DFT results

Within DFT (PBEsol), the (110) facet of cubic indium(III) nitride (3.5 Å thick film) is found to have an ionisation energy of 5.53 eV.
The (111) facet of vacancy-ordered double perovskite cesium hexaiodostannate(IV) (7.0 Å thick film) was studied in AM05, where its electron affinity χ equals 4.85 eV.
Within vdW-DF, HfZrN2 in No. 187 is found to have a N(E) within ~0.4 eV of E_F of 0.242 states/eV per atom.
Within DFT (PBE), the (010) facet of Ta2TiC3 in No. 71 (8.9 Å thick film) is found to have a N(E) within ~0.2 eV of E_F of 0.258 states/eV per atom.
Within DFT (PBE), Ru3Rh2NiAl6 in No. 12 is found to have a unit-cell edge length a of 7.310 angstrom, a unit cell dimension b of 12.65 angstrom and a unit-cell parameter c of 4.213 angstrom.
Ta_W in RuWO5 in No. 51 (1 out of 4) was studied in r2SCAN+rVV10, where its N(E) within ~0.4 eV of E_F equals 0.185 states/eV per atom.
The (111) surface of Sc3Al in Pm-3m (10.1 Å film) was studied in DFT (LDA), where its work function Φ equals 3.91 eV.
Within r2SCAN+D3(BJ), a two-dimensional crystal of Mo2SSe3 in No. 10 (2L) is found to have an ionisation energy of 5.09 eV.
V_O[0] (next to 1 Ti) in lead zirconate titanate 50/50 in No. 99 (30 atoms per supercell, pure elements as reference) was studied in MACE-MPA-0 (machine-learned potential), where its formation energy equals 4.62 eV.
Within DFT (r2SCAN), a sheet of HfZrS3Te in Cm (5 layers) (remark: doubtful) is found to have an electron affinity χ of 5.09 eV.
N_i[0] in B2 ruthenium monoaluminide in No. 221 (Ru-rich case, periodic cell with 32 atoms) was studied in MACE-MPA-0 (machine-learned potential), where its formation energy equals 0.60 eV.
Within PBE+D3(BJ), a two-dimensional crystal of WSTe in No. 186 (2L) is found to have a cleavage energy E_cl of 0.82 J/m^2.
AlGa3As4 in No. 221 was studied in DFT (r2SCAN), where its alloy formation enthalpy from the Fm-3m parent compounds AlAs and GaAs equals 3.386 meV atom⁻¹.
Within DFT (r2SCAN), the (001) surface of CoAl in C2/m (7.8 Å film) (remark: doubtful) is found to have a work function Φ of 4.51 eV.
Within DFT (PBE), V_In[0] (site 1 of 3) in In3GaO6 in No. 146 (40-site supercell) is found to have a total spin magnetic moment of the cell of 3 μB and a maximum atom-resolved spin moment of 0.429 μB.
The (11-20) facet of Be3CdS3Se in No. 160 (9.0 Å thick film) was studied in PET-OMat-S (machine-learned potential), where its E_surf equals 0.11 J/m^2.
Within BLYP+D3(BJ), Si_In (next to 1 In and 3 Te) in In3GaTeSe3 in No. 156 (1 out of 12) is found to have a theoretical occupied-unoccupied gap of 0.000 eV.
Within DFT (PBEsol), V_In[0] in zinc-blende indium(III) arsenide (32-site supercell) (remark: doubtful) is found to have a total spin magnetic moment of the cell of 0.340 μB and a maximum atom-resolved spin moment of 0.017 μB.
Within MACE-MPA-0 (machine-learned potential), InAsCrO6 in P312 (remark: doubtful: the cell and its end members may not have kept one structure) is found to have an alloy formation enthalpy from the P-31m parent compounds In2CrO6 and As2CrO6 of -36.67 meV atom⁻¹.
Within DFT (r2SCAN), the (11-20) surface of InAlPSb in R3m (10.7 Å film) is found to have a theoretical band gap of 1.10 eV.
Within DFT (LDA), scandium(III) chloride in No. 148 is found to have a hole effective mass (harmonic mean over directions) of 1.051 m₀.
A sheet of O1-NiO2 in P-3m1 (3 layers) was studied in DFT (LDA), where its cleavage energy E_cl equals 0.40 J/m^2.
V_Hf[0] in HfZrC2 in No. 166 (28 atoms per supercell, pure elements as reference) was studied in optB86b-vdW (remark: doubtful: it includes the strain energy of another functional's geometry), where its formation energy equals 9.51 eV.
BaSrZr2O6 in No. 160 was studied in PBEsol+U, where its electron band mass equals 0.52 m₀.